Hf2SnGeO8 (space group Immm) / LDA (remark: doubtful: it includes the strain energy of another functional's geometry) / energy relative to the composition-weighted average of HfGeO4 and HfSnO4 in their Cmmm forms 3.813 meV atom⁻¹